DFT results

crystal; symmetry; case; theory; remark; result
double perovskite TiLa₂MgO₆(010) surface; -; 8.4 Å film; SevenNet-0 (machine-learned potential); -; surface energy 0.97 J/m2
Fe2Co5; C2/m; (100) surface, 7.9 Å film; EAM (force field); -; surface energy 2.19 J/m2
ordered Hf₀.₂₅Zr₀.₇₅O₂; I-42m, no. 121; v_Zr⁰ (site 1 of 2), 24-atom cell; HSE06; doubtful; "calculated widest gap near the Fermi level 3.204 eV; calculated gap between filled and empty levels 1.496 eV; net spin moment of the cell 0.000 μB; largest spin moment on one atom 0.694 μB"
ordered Ge₀.₂₅Si₀.₇₅; C2/m, no. 12; P_Ge, 25% P; GFN1-xTB (tight binding); -; calculated gap between filled and empty levels 0.000 eV
FeCoN; Pmn21; (100) surface, 4.2 Å film; PBE; -; "density of states within about 0.2 eV of the Fermi level 1.142 states/eV per atom; spin polarisation near the Fermi level -47.55 %; largest spin moment on one atom 2.312 μB"
Al₂GaInAs₂Sb₂; Pm, no. 6; -; LDA; -; "transverse speed of sound in a polycrystal 2.513 km/s; elastic Debye temperature 279.2 K"
AlGa₂As₃; P3m1, no. 156; v_Al⁰ (site 1 of 2), 36-atom cell, from the pure elements; PBEsol; doubtful: it includes the strain energy of another functional's geometry; defect formation energy 3.95 eV
PbSe (lead selenide); Cmcm, no. 63; Te_Se, 1 in 12; rev-vdW-DF2; -; substitution energy 0.45 eV